Calculated properties

crystal & space group & system & method & compression modulus [GPa] \\
\hline
Pd3Co2 & Cmmm, No. 65 & - & PET-OMat-S (machine-learned potential) & 164 \\
La2In2SeS5 & Cm, No. 8 & - & PET-OMat-S+D3(BJ) (machine-learned potential) & 42 \\
Ti2Ni4ZnAl & P-3m1, No. 164 & in the unit cell of Hf2Ni4ZnAl & DFT (r2SCAN) & 115 \\
Mn5Au & Cmmm, No. 65 & - & MACE-MPA-0 (machine-learned potential) & 75 \\
Hf3Zr2In3 & Immm, No. 71 & - & hybrid DFT (HSE06) & 106 \\
MgNbFeAl & F-43m, No. 216 & in the unit cell of MgNbRuAl & N12 & 104 \\
Ti6CrMn5 & Cmmm, No. 65 & - & MACE-MPA-0 (machine-learned potential) & 158 \\
NbIr2Co & Amm2, No. 38 & - & MACE-MPA-0 (machine-learned potential) & 295 \\
MgTaRuCu & F-43m, No. 216 & - & DFT (r2SCAN) & 173 \\
Zr5AlC2 & P-6m2, No. 187 & - & PET-OMat-S (machine-learned potential) & 112 \\
Ti2RhAl5 & C2/m, No. 12 & - & DFT (r2SCAN) & 130 \\
Sn6N6TeS2 & P-31m & - & PET-MAD-S 1.6 (machine-learned potential) & 127 \\